Crystal  System  Theory  Remark  Result
SiO$_{2}$/Si(111) interface with a nearby oxygen vacancy  within a-SiO$_{2}$, 1.0 Å beyond interface 2, first shell of 2 Si  HSE06 hybrid DFT  one site in one model; one charge is only metastable; this method missed its lab check  +1/0 trap level above the silicon valence band edge -2.14 eV; separation of the Si conduction-band bottom from the +1/0 charge-state transition level, E$_{CBM}$ − ε 3.27 eV; +1/0 trap level above the valence band edge of amorphous SiO$_{2}$ 1.49 eV; energy from the +1/0 transition level up to the amorphous SiO$_{2}$ CBM 5.98 eV
regular Si-Si bond with added F near the interface of Si4O5N2 on Si(001)  1.0 angstroms inside the silicon from interface 1  r2SCAN meta-GGA  one site in one model; one charge is only metastable; the defect moves or rebonds away from this site; the same calculation in HSE06 missed its lab check  0/-1 trap level above the silicon valence band edge 0.83 eV
interstitial H near the interfaces of HfO$_{2}$ on an interfacial SiO$_{2}$ layer on Si(001)  0.7 Å into Si from interface 1, upper Si(001)/SiO$_{2}$ interface, 2 Si bonds at q = +1, 1 Si bonds at q = -1  TASK  one site in one model; the same calculation in HSE06 missed its lab check  +1/-1 trap level above the silicon valence band edge 0.76 eV
near-interface trivalent silicon (two Si back bonds, one O back bond), HfO$_{2}$ on Si(001)  depth 0.6 Å in the Si, lower (001) face against HfO$_{2}$, interface 2  HISS  one site in one model; the same calculation in HSE06 failed its lab check  +1/0 trap level above the silicon valence band edge 0.46 eV; 0/-1 trap level above the silicon valence band edge 1.34 eV